Calculated properties

RPBE run on hexagonal cobalt (Co) (P63/mmc), shear plane (0001), shear direction [1-100], isotropic tension held at 2 GPa, remaining stresses relaxed, with the hydrostatically expanded crystal as the stress and strain reference finished: true shear stress at a shear strain of 9.6% = 5.06 GPa, true shear stress at a shear strain of 10.5% = 4.73 GPa
r²SCAN run on cubic boron arsenide (BAs) (F-43m), fully relaxed (001)[100] shear deformation finished: true shear stress at a shear strain of 38.5% = 37.9 GPa, true shear stress at a shear strain of 40.2% = 37.4 GPa, true shear stress at a shear strain of 42% = 35.9 GPa
r²SCAN run on orthorhombic disilicon dinitride oxide (Si2N2O) (Cmc21), Si2N2O-type (a > b > c), shear in the [110] direction on the (001) plane, remaining stresses relaxed to zero finished: true shear stress at a shear strain of 21% = 15.3 GPa, true shear stress at a shear strain of 24.5% = 17.6 GPa, true shear stress at a shear strain of 26.2% = 18.4 GPa, true shear stress at a shear strain of 28% = 19.2 GPa, true shear stress at a shear strain of 28.9% = 18.6 GPa, true shear stress at a shear strain of 31.5% = 18.5 GPa
GGA-PBEsol run on hexagonal tungsten carbide (WC) (P-6m2), WC structure, sheared on the (0001) plane in the [2-1-10] direction, all other stresses zero (remark: past the first instability in r2SCAN) finished: true shear stress at a shear strain of 17.5% = 43.0 GPa, true shear stress at a shear strain of 21% = 45.4 GPa, true shear stress at a shear strain of 23% = 46.1 GPa, true shear stress at a shear strain of 24.5% = 45.8 GPa, true shear stress at a shear strain of 26.2% = 44.4 GPa, true shear stress at a shear strain of 28% = 41.9 GPa
RPBE run on InAs (F-43m), under a constant hydrostatic tension of 2 GPa, in shear on (111) along [11-2], other stresses relaxed, stress and strain counted from the hydrostatic state finished: true shear stress at a shear strain of 1.4% = 0.26 GPa, true shear stress at a shear strain of 3.5% = 0.65 GPa, true shear stress at a shear strain of 7% = 1.22 GPa, true shear stress at a shear strain of 10.5% = 1.74 GPa, true shear stress at a shear strain of 14% = 2.18 GPa, true shear stress at a shear strain of 17.5% = 2.55 GPa
GGA-PBEsol run on hexagonal ruthenium metal (Ru) (P63/mmc), fully relaxed (11-20)[0001] shear deformation finished: true shear stress at a shear strain of 1.4% = 2.88 GPa, true shear stress at a shear strain of 3.5% = 7.13 GPa, true shear stress at a shear strain of 7% = 13.7 GPa, true shear stress at a shear strain of 10.5% = 18.6 GPa
GGA-PBEsol run on hexagonal palladium silicide (Pd2Si) (P-62m), Fe2P structure, sheared on the (0001) plane in the [-12-10] direction, all other stresses zero finished: true shear stress at a shear strain of 15.2% = 11.4 GPa, true shear stress at a shear strain of 16.3% = 11.4 GPa, true shear stress at a shear strain of 17.5% = 10.9 GPa
GGA-PBEsol run on NbN (Fm-3m), in shear on (110) along [001], other stresses relaxed (remark: in r2SCAN the structure is unstable, or nearly so, even before it's strained) finished: true shear stress at a shear strain of 38.5% = 40.6 GPa, true shear stress at a shear strain of 42% = 48.4 GPa, true shear stress at a shear strain of 45.5% = 56.5 GPa, true shear stress at a shear strain of 47.2% = 59.9 GPa, true shear stress at a shear strain of 48.1% = 61.5 GPa
r²SCAN run on InN (P63mc), wurtzite structure, in shear on (0001) along [2-1-10], other stresses relaxed finished: true shear stress at a shear strain of 1.4% = 0.71 GPa, true shear stress at a shear strain of 3.5% = 1.77 GPa, true shear stress at a shear strain of 7% = 3.47 GPa, true shear stress at a shear strain of 10.5% = 5.04 GPa, true shear stress at a shear strain of 14% = 6.43 GPa, true shear stress at a shear strain of 17.5% = 7.58 GPa
GGA-PBEsol run on ZnSe (F-43m), in shear on (111) along [1-10], other stresses relaxed finished: true shear stress at a shear strain of 42% = 4.49 GPa
r²SCAN run on tetragonal tantalum trialuminide (TaAl3) (I4/mmm), D0₂₂, shear on (001) in the [010] direction under P = 8 GPa, remaining stresses relaxed, stress and strain relative to the hydrostatic reference finished: true shear stress at a shear strain of 21% = 21.7 GPa
r²SCAN run on hexagonal titanium disilicide (TiSi2) (P6222), C40, [-12-10](0001) shear, all other σij = 0 finished: true shear stress at a shear strain of 21% = 14.7 GPa, true shear stress at a shear strain of 24.5% = 16.8 GPa
RPBE run on hexagonal tantalum disilicide (TaSi2) (P6222), C40, [-12-10](0001) shear, all other σij = 0 finished: true shear stress at a shear strain of 19.2% = 19.4 GPa, true shear stress at a shear strain of 21% = 19.2 GPa, true shear stress at a shear strain of 24.5% = 6.43 GPa